| Compound | Symmetry | Functional | Formation enthalpy [eV per atom] | experiment |
|---|---|---|---|---|
| alpha-Ta2C | P-3m1 | PET-MAD-S 1.6 (machine-learned potential) | -0.72 | formation enthalpy = -197.5 kJ/mol (298 K) |